At the AM05 level, the hexagonal Ti₄SnBiN₂(112̄0) surface (space group P6̄m2, #187) (4.8-Å-thick slab) shows a density of states within about 0.2 eV of the Fermi level of 0.697 states/eV per atom.
According to SevenNet-l3i5 (machine-learned potential), a neutral F vacancy (VF) in lacroixite (NaAlPO₄F) (48-atom host supercell, chemical potentials taken from the elemental phases) has a formation energy of 5.70 eV.